First-principles data

a free-standing (101) film of 8 cation layers cut from polar orthorhombic (Pca21) ZrO2, polar axis c, with 3 × (O replaced by 2 F) on each face per 37 Å² cell
functional: r²SCAN+rVV10
remark: not checked against measurements; it may have no barrier to the lower form; only metastable
cation sublattice layer spacing L1–L2 (L1 at the positive face of the polarization P): 1.790 Å
cation sublattice layer spacing L2–L3 (L1 at the positive face of the polarization P): 1.977 Å
cation sublattice layer spacing L3–L4 (L1 at the positive face of the polarization P): 1.784 Å
cation sublattice layer spacing L4–L5 (L1 at the positive face of the polarization P): 1.837 Å
cation sublattice layer spacing L5–L6 (L1 at the positive face of the polarization P): 1.877 Å
cation sublattice layer spacing L6–L7 (L1 at the positive face of the polarization P): 1.877 Å